Simulation summary

Task: estimate the PBEsol on HSE06 geometries result for the model's 3 O atoms bonded to one Si and one Zr in the amorphous SiO2 on the channel's upper face in a stack of Hf0.5Zr0.5O2/SiO2 on Si(001) (remark: atoms' shifts narrowly missed their lab check; one small model of the interface).
Answer: mean initial-state O 1s binding-energy shift (relative to the mean line inside the amorphous SiO2 on the channel's upper face) -0.59 eV, lowest initial-state O 1s binding-energy shift (relative to the mean line inside the amorphous SiO2 on the channel's upper face) -0.94 eV and highest initial-state O 1s binding-energy shift (relative to the mean line inside the amorphous SiO2 on the channel's upper face) -0.40 eV